First-principles data

compound	symmetry	functional	formation energy [eV/atom]
cesium indium bromide Cs2In3Br9	No. 164	r2SCAN+rVV10	-1.29